compound  symmetry  system  functional  remark  result
CuSr  P6<sub>3</sub>/mmc  -  r²SCAN+rVV10  -  d<sub>NN</sub>(Cu–Cu) 2.47 Å; nearest-neighbour Sr–Cu distance 3.17 Å
Cd4SeS3  Pmn21  interstitial S, in the growth that favours it most  r²SCAN+rVV10 with HSE06 band edges  -  ΔH<sub>f</sub> (E<sub>F</sub> = E<sub>VBM</sub> + E<sub>g</sub>/2) 1.45 eV
orthorhombic perovskite scandium orthoaluminate  -  zirconium dopant on a scandium site, optimal growth conditions for forming the defect  r²SCAN with HSE06 band edges  further charges may be stable  ΔH<sub>f</sub> (E<sub>F</sub> = E<sub>VBM</sub> + E<sub>g</sub>/2) -0.87 eV
MnLa<sub>2</sub>BaS<sub>5</sub>  I4/mcm  (1 0 2)-oriented surface, top layer La, then S  r2SCAN  -  specific surface energy 0.67 J/m^2
sphalerite zinc telluride  -  vacancy–chlorine complex (V<sub>Te</sub>–Cl<sub>Te</sub>)  HSE06  the host may rearrange around Cl_Te–v_Te(-1); shallow levels aren't counted  q<sub>min</sub> (most negative stable charge) -1 e
RhYLa<sub>2</sub>O<sub>6</sub>  P2<sub>1</sub>/c  antisite rhodium on the yttrium sublattice, optimal growth conditions for forming the defect  r²SCAN with HSE06 band edges  further charges may be stable  formation energy E<sub>f</sub> of the defect with charge 0 for a Fermi level at the top of the valence band 0.05 eV; formation energy E<sub>f</sub> of the defect with charge -1 for a Fermi level at the top of the valence band 2.15 eV; formation energy E<sub>f</sub> of the defect with charge -2 for a Fermi level at the top of the valence band 4.41 eV
NiCo<sub>3</sub>Si<sub>8</sub>  Pm-3m  isolated Sb impurity  r2SCAN  it replaces Si; with a chemical potential of -0.3 eV for the replaced atom  solution energy referenced to the solute's elemental chemical potential 1.52 eV
bodieite (Bi<sub>2</sub>SO<sub>10</sub>Te<sub>2</sub>)  -  fluorine dopant on an oxygen site, 8f (0.2, 0.27, 0.62)  r²SCAN with HSE06 band edges  further charges may be stable  zero-phonon line for hole capture in charge state -1 2.94 eV; lattice relaxation energy for hole capture by the -1 charge state 1.26 eV; average phonon energy ⟨ħω⟩ for hole trapping at a defect of charge -1 44 meV; classical nonradiative hole-trapping barrier (defect charge -1 before capture) 0.56 eV; emission peak energy for radiative hole capture in charge state -1 1.68 eV; PL FWHM (300 K, hole capture, initial charge -1) 0.66 eV
IrBaP  P2<sub>1</sub>3  (1 1 1)-oriented surface, top layer half a layer of Ba, then Ir and, on the other side, top layer half a layer of Ba, then P  r2SCAN  -  mean specific surface energy 1.05 J/m^2; directionally averaged mean tensile surface stress f 0.4 N/m
Cu<sub>2</sub>Cd<sub>0.5</sub>Mn<sub>0.5</sub>SiSe<sub>4</sub>  Pmn2<sub>1</sub>  randomly mixed alloy  r2SCAN  -  E<sub>form</sub> -0.49 eV per atom
half-Heusler ScNiBi  F-43m  Sc vacancy, in the growth that favours it most  r²SCAN with HSE06 band edges  -  ΔH<sub>f</sub> (E<sub>F</sub> = E<sub>VBM</sub> + E<sub>g</sub>/2) 0.75 eV
Zn4OS3  P-43m  neutral S vacancy, S-rich  r2SCAN  -  unrelaxed E<sub>form</sub> 4.19 eV; ΔM<sub>tot</sub> 0.0 μB
Al<sub>8</sub>Mn<sub>4</sub>Gd  I4/mmm  (1 1 0)-oriented surface, top layer 2 Mn, then 2 Al  r2SCAN  -  work function φ 4.00 eV
ZrSi<sub>2</sub>O<sub>6</sub>  C2/c  hydrogen at an interstitial site, optimal growth conditions for forming the defect  r²SCAN with HSE06 band edges  further charges may be stable  ΔH<sub>f</sub> (E<sub>F</sub> = E<sub>VBM</sub> + E<sub>g</sub>/2) 1.03 eV
cubic yttrium sesquioxide  Ia-3  oxygen vacancy  HSE06  shallow levels aren't counted  upper limit of the stable charge-state range 2 e; q<sub>min</sub> (most negative stable charge) -1 e
(011) CuDy₂Ge₆ surface  Amm2  outermost layer a half layer of Ge, subsurface Dy, Ge and Ge  r2SCAN  -  work function φ 3.81 eV